Calculated properties

Compound	Space group	System	Functional	Remark	cut-off frequency below which phonon modes account for 50% of the lattice heat conduction [THz]	Phonon MFP at 50% thermal conductivity accumulation [nm]
4H-SiC	P63mc	Nb on C's site, 4H polytype, quasi-cubic (k) C site, charge +2, 1 unpaired electron, Nb relaxed off the site, no free-carrier scattering, 1e20 defects/cm³, 300 K, relaxation-time approximation	HSE06 (partly with r²SCAN force constants) + T-matrix and Boltzmann transport	the same calculation in r2SCAN missed its lab check on dopants that give free carriers; the defect's scattering is probably a little low; leaves out scattering by the defect's spin or reorientation; from a small supercell, whose images affect the defect strongly	2.1	2400